Sr2SnO4 (P42/ncm) was studied in r2SCAN shifted to the HSE06 gap, where its refractive index at long wavelengths equals 1.86, its electronic permittivity equals 3.44, its refractive index at 589 nm equals 1.89, its birefringence at long wavelengths equals 0.021, its birefringence at 589 nm equals 0.022 and its Abbe number equals 40.
TaSeS2 (Pnma) was studied in r2SCAN, where its absorption of a small sphere in water (400 to 700 nm) equals 19 μm²/μm³ and its absorption of a small sphere in water (700 to 1350 nm) equals 5.7 μm²/μm³.